Simulation summary

Calculations on BaAgCuSeS [C2/m, #12] with BEEF-vdW (remark: doubtful: the cell and its end members may not have kept one structure) yield an energy of mixing from BaAgCuSe2 and BaAgCuS2 in the Cmme structure of 7.244 meV/atom.